DFT results

Q: What does HSE12s give for P-site Sn (4-fold site) in Cd4CsP3 (space group P4/mmm, #123) (1 out of 12)?
A: The calculated energy of the lowest unoccupied state relative to the highest occupied state is 0.000 eV and the largest on-site spin moment is 0.228 μB.

Task: estimate the DFT-HSE06 result for Al-site Ta in AlTi4N3 (space group P63/mmc, #194) (12.5% Ta doping).
Answer: calculated energy of the lowest unoccupied state relative to the highest occupied state 0.000 eV

Task: estimate the DFT-HSE06 result for As-site Si in ordered Ba0.5Ca0.5As (space group P-6m2, #187) (1 out of 16) (remark: doubtful: the moment doesn't fit the electron count, so bands are partly filled on this k-mesh).
Answer: calculated energy of the lowest unoccupied state relative to the highest occupied state 0.000 eV, net magnetic moment of the simulation cell (spin only) 1.498 μB and largest on-site spin moment 0.197 μB

Task: estimate the HSE06+D3(BJ) result for Se-site O (3-fold site) in laitakarite (Bi4Se3) (1 out of 12).
Answer: calculated energy of the lowest unoccupied state relative to the highest occupied state 0.000 eV